fluorinated monoclinic HfO2(001), with 7.6 bridging F per nm², F atom (bonded to Hf of the surface) of reacted hexafluorobutadiene (split into C4F5 (on Hf and O) and F (on Hf)), coverage 0.95 per nm² / r2SCAN ΔSCF on r2SCAN+rVV10 geometries (remark: not checked against measurements; one of several forms of this termination; the surface is metastable, as it has a lower form; other products may be lower) / F 1s CLS relative to the F atom bonded to C in gas-phase C4F6, d(F–C) 1.35 Å -3.94 eV / initial-state part of the F 1s shift (relative to F bonded to C in gaseous C4F6, F-C 1.35 Å) -2.18 eV / final-state (screening) part of the F 1s shift (relative to F bonded to C in gaseous C4F6, F-C 1.35 Å) -1.76 eV